According to MS2, hexagonal ReMoS₂Te₂ in P-6m2 has a N(E) within ~0.2 eV of E_F of 0.429 states/eV per atom.
According to PBE+U, tetragonal Mn₄KF₁₃ in I-4 has a magnetic moment per atom of 0.9 μB per atom.